Task: estimate the harmonic transition-state theory on r2SCAN+rVV10//rev-vdW-DF2 result for HCN(a) → CN(a) + H(a) on RuAl(110)-Al/Ru (remark: the same calculation in rev-vdW-DF2 missed its lab check on barriers; the slab's lower magnetic state isn't used).
Answer: log10 of the rate constant of the forward reaction in s⁻¹ at 200 °C 4.1, log10 of the rate constant of the forward reaction in s⁻¹ at 300 °C 5.8, log10 of the rate constant of the forward reaction in s⁻¹ at 400 °C 7.1, log10(k_rev/s⁻¹) at 300 °C, per site at unit coverages 5.0 and log10 of the reactive sticking coefficient at 300 °C 0.0

Q: What does DFT-r2SCAN give for a Ga atom (bonded to 5 O; to 4 O without the defect; 3.83 Å from the defect) at interstitial H (charge -1; as a hydroxyl; nearest metals Ga at 2.4 Å, Ga at 2.5 Å, Ga at 2.7 Å, Ga at 2.7 Å and Ga at 2.8 Å) in amorphous Ga2O3 (remark: such values missed their lab check; a learned potential made the glass; metals trap two of the electrons)?
A: The ⁷¹Ga quadrupole coupling C_Q (eQV_zz/h) is -18.6 MHz and the asymmetry parameter of the nuclear quadrupole interaction is 0.80.

Q: What does ωB97M-V/SMD//B3LYP-D4 give for the aqueous SiF3-Ge(GeH3)3 + OH⁻ reaction (Si–Ge cleavage, SiGe cluster model) (3 additional explicit water molecules, 1 M etchant, associative mechanism) (remark: this method missed its lab check; rough, as its top isn't a saddle; ωB97M-V's barriers for Ge and SiGe are far above those from measured etch rates)?
A: The Gibbs energy of activation at 25 °C taken as the largest increase from the reactants or any preceding minimum is 37.4 kJ/mol, the log10 of the per-bond transition state theory rate in s⁻¹ at 25 °C in 1 M etchant is 6.2 and the log_10 of the per-bond second-order Eyring rate constant (M⁻¹ s⁻¹) at 25 °C in the dilute limit is 6.2.

Task: estimate the DFT-HSE06 result for an Al_Hf-Y_Hf pair in ferroelectric orthorhombic hafnium oxide (ground-state configuration in each charge state) (remark: its two charges lie on unlike sites or axes; not checked against measurements).
Answer: thermodynamic transition level ε(0/-2) relative to the valence band maximum at a hydrostatic volumetric strain of -1.5% 1.467 eV, thermodynamic transition level ε(0/-2) relative to the valence band maximum at a hydrostatic volumetric strain of +1.5% 1.505 eV, (0/-2) charge transition level above the VBM at -2% biaxial strain in the (001) plane 1.433 eV, ε(0/-2) − E_VBM under [100] uniaxial stress at -1% strain 1.482 eV and ε(0/-2) − E_VBM under [100] uniaxial stress at +1% strain 1.488 eV

Task: estimate the ωB97X-D3(BJ) result for gaseous Mo(N(CH3)2)3I.
Answer: permanent electric dipole moment (μ) 4.37 D

Task: estimate the r2SCAN+rVV10 result for a 2-atom Co cluster supported on TiN(111), where a full O layer sits in the lattice sites of the next N layer and one O in three bears H (unreacted with the surface) (remark: this method missed its lab check; rests on an intact structure that is metastable against reacting with the surface; an idealized termination).
Answer: total energy difference, heaped or upright configuration minus flat-lying configuration 0.15 eV

Task: estimate the r2SCAN ΔSCF result for a Be_Al-V_N pair in aluminum nitride (AlN) (charge +2, atom: Al with 4 N at 1.82 to 2.22 Å, 2.6 Å from the defect) (remark: such values missed their lab check, which had only other elements).
Answer: Al 2p BE shift vs. pristine crystal 1.35 eV, initial-state contribution to the Al 2p core-level shift relative to the perfect crystal 1.33 eV and ΔEB(Al 2p) due to final-state effects (vs. the pristine host) 0.02 eV

Task: estimate the RPBE//rev-vdW-DF2 result for the dissociation of Ta(CH3)2* into Ta(CH2)(CH3)* and H* on N-terminated ε-TaN(10-11) (remark: this method puts whole depositions too far uphill).
Answer: reaction energy at infinite separation of the adsorbed species -0.30 eV

Q: What does DFT-HSE06 give for Ga on Zr's site next to Hf on Zr's site in monoclinic ZrO2 (space group P21/c) (charge 0, spin 1/2, about C1 symmetry, nucleus: Zr with 7 O at 2.05 to 2.29 Å, 2.29 Å from the atom with the most spin) (remark: a lower, rearranged state exists; the isotropic part lacks core polarization)?
A: The Zr-91 spin-dipolar hyperfine constant A_dip (A∥ = A_iso + 2A_dip) is 0.58 MHz.

Task: estimate the r2SCAN on r2SCAN+rVV10 geometries result for a C atom (in C6H15O3Ti; bonded to 2 H, O and C; one of 3 alike) of the adsorbed product of the step O-H* + Ti(OEt)4 → O-Ti(OEt)3* + EtOH on hydroxylated anatase TiO2(001) surface (4.7 terminal OH/nm²) (coverage 0.78 × 10¹⁴ cm⁻²) (remark: the real surface's full reconstruction is left out; the product may have lower forms).
Answer: Bader charge on C in the ground state 0.52 e, Bader atomic charge q(C) in the core-hole final state, hole charge counted -0.52 e, extra electrons in the adsorbate's Bader volumes with the core hole relative to the ground state (overestimate of charge transfer) 0.17 and full span of initial-state C 1s XPS shifts within the set of like atoms (highest − lowest) 0.27 eV

Q: What does r2SCAN+rVV10 give for a shorted capacitor of wurtzite ZnO (0001) between Ag(111) electrodes (8 cation planes thick, fcc Ag strained to fit the film, abrupt single-domain model, at the interface that the polarization points toward) (remark: not checked against measurements)?
A: The vertical distance between the outermost film cations and the electrode's surface plane is 2.39 Å, the buckling of the interfacial electrode plane is 0.13 Å, the Bader charge per unit area of the electrode half nearer the interface is -1.39 e/nm², the ⟨q_Bader⟩ of the film's outermost O atoms is -1.25 e and the maximum height of the film's O atoms above its outermost cation plane is -0.67 Å.

Q: What does r2SCAN on PBEsol geometries give for interstitial H at the 1/2⟨111⟩ 71° mixed dislocation in Ta (space group Im-3m) (Burgers vector 1/2⟨111⟩, line along ⟨111⟩, glide plane (110), one defect per 8.5 Å of line) (remark: this method missed its lab check)?
A: The segregation energy to the dislocation, sign chosen so that positive means attraction is 0.17 eV.

Task: estimate the HSE06 on r2SCAN+rVV10 geometries result for wurtzite ZnO with 16.7% Li and 16.7% In on the cation sublattice (stress-free, Zn32Li8In8O48 SQS supercell, one configuration) (remark: this method missed its lab check).
Answer: calculated band gap Eg (counting any defect levels) 1.86 eV

Q: What does RPBE//r2SCAN+rVV10 give for the etch step (*O)Si(OH)3 + H2O(g) → *OH + Si(OH)4(g) (H2O breaking the last Si-O back bond; once the site has reacted with 2 H2O) on amorphous SiO2 with a surface concentration of 1.4 free –OH sites/nm² (initial d(Si-O) = 1.61, 1.63, 1.63, 1.63 Å at the reacting Si, 1.63 Å bond broken, cell area 1.45 nm²) (remark: r2SCAN+rVV10 missed its lab check on barriers; one patch of a glass that a learned potential made; one site of one small amorphous model; the reference surface relaxed to a lower form; the surface is metastable, as it has a lower form)?
A: The activation energy Ea with respect to the adsorbed reactant state is 1.74 eV, the ETS (relative to separated reactants) is 1.37 eV, the reverse activation barrier with respect to the adsorbed final state is 1.19 eV and the overall Ea (max. rise from any state to a later one, incl. desorption) is 1.74 eV.

Task: estimate the r2SCAN on HSE06 geometries result for a N_O-V_Al pair in theta-alumina (charge +3, spin 1/2, on the Al site with 4 O at a mean 1.77 Å and the O site with 3 Al at a mean 1.83 Å, about Cs symmetry, nucleus: Al with 4 O at 1.74 to 1.89 Å, 2.86 Å from the atom with the most spin, mean of 2 alike) (remark: the isotropic part lacks core polarization).
Answer: isotropic hyperfine parameter a for ²⁷Al -2.31 MHz and ²⁷Al dipolar hyperfine coupling b (A∥ = a_iso + 2b) 0.81 MHz

Task: estimate the RPBE-D3//r2SCAN+rVV10 result for CH4 adsorbed on the clean β-Si3N4(10-10) surface (non-dissociative adsorption, θ = 0.76 nm⁻²) (remark: not checked against measurements).
Answer: ΔE_ads (negative means binding) -0.22 eV

Task: estimate the HSE06 (partly with r2SCAN force constants) + T-matrix and Boltzmann transport result for a La_B center in cubic boron nitride (q = +2, n_def = 1 × 10²⁰ cm⁻³, no scattering by free carriers) (remark: the same calculation in r2SCAN missed its lab check on dopants that give free carriers; from a small supercell, whose images affect the defect strongly).
Answer: lattice thermal conductivity at 300 K with defect scattering from the mass difference only 341 W m-1 K-1

Task: estimate the r2SCAN+rVV10//rev-vdW-DF2 result for the reaction 3 Ni(s) + SiH4(g) → Ni3Si(s) + 2 H2(g) (remark: not checked against measurements).
Answer: ΔE_elec of reaction -1.96 eV, free energy change of the reaction at 200 °C, 1 bar of each gas -2.50 eV, free energy change of the reaction at 300 °C, 1 bar of each gas -2.59 eV and free energy change of the reaction at 400 °C, 1 bar of each gas -2.70 eV

Task: estimate the r2SCAN+rVV10 result for zinc cluster (n = 5) on a bare TiC(100) substrate (lowest-energy 2D structure, lying flat).
Answer: closest Zn···Zn contact within the cluster 2.38 Å, nearest-neighbor distance to a surface C atom 2.00 Å, net atomic charge summed over the cluster, Bader method 1.11 e, net spin magnetization of the cluster by Hirshfeld partitioning 0.0 μB and energy to detach the cluster from the support with its shape held frozen (positive if bound) 5.89 eV

Task: estimate the ωB97M(2) with measured sublimation enthalpies result for the reaction Ru(tmm)(CO)3(g) + 26/9 O3(g) → Ru(s) + 4 CO2(g) + 3 CO(g) + 7/3 H2(g) + 2/3 H2O(g) (tmm: trimethylenemethane) (remark: the same calculation in ωB97M-V missed its lab check).
Answer: reaction enthalpy ΔH at T = 298 K -21.99 eV

Q: What does r2SCAN+rVV10 give for the reaction GaCl(g) → GaCl* (adsorption of a growth species) on bare (110) face of GaP (calculated in a cell of 1.25 square nanometers)?
A: The change in the cell's outward dipole (with the molecule adsorbed, from the slab before adsorption) is 0.07 e Å.

Task: estimate the ωB97M-V/SMD//B3LYP-D4 result for the third transition state in the aqueous oxidation of the Si-Si bond of Si(OH)3-SiH(SiH3)2 (a cluster model of silicon) by H2O2 (3 further explicit waters, etchant at 1 mol/L, multistep oxidation; at this point: Si-O forms, Si-Si breaks, O-O breaks and 2 H transfers).
Answer: WBI of the Si–Si bond to the leaving group 0.62, IAO-derived charge of the silicon center 1.65 e and partial charge on the leaving silicon from intrinsic atomic orbital analysis -0.01 e

Q: What does LAK on r2SCAN geometries give for an O atom (bonded to 1 In and 2 Zn at 1.87 to 1.99 Å) in amorphous mixed oxide of indium, gallium and zinc in the atomic proportions 1:2:1 (no defects, quench #8) (remark: such values missed their lab check; a learned potential made the glass)?
A: The ¹⁷O quadrupole coupling C_Q (eQV_zz/h) is 5.28 MHz.

Q: What does DFT-r2SCAN give for Au on Mg's site in MgO (space group Fm-3m) (charge +3)?
A: The ⟨q_Bader⟩ over 6 O atoms at 2.0 Å from the defect centre is -1.28 e and the ⟨q_Bader⟩ over 9 Mg atoms at 3.1 Å from the defect centre is 1.67 e.